Computed values

| Formula | Symmetry | System | Method | Mean binding energy of the Na [eV per atom] | Mean voltage for removing all the Na [V] | Swelling with the Na, against the emptied crystal [%] | Energy above rivals with all the Na removed [meV per atom] | Largest strain on taking out all its Na [%] |
|---|---|---|---|---|---|---|---|---|
| Na<sub>2</sub>V<sub>6</sub>O<sub>15</sub> | P2<sub>1</sub>/m | element: Na | r2SCAN+U | 3.57 | 3.57 | 2.9 | 30 | 3.0 |
| NaV2O4 | Pnma | element: Na | r2SCAN+U | 2.76 | 2.76 | 7.3 | 69 | 4.9 |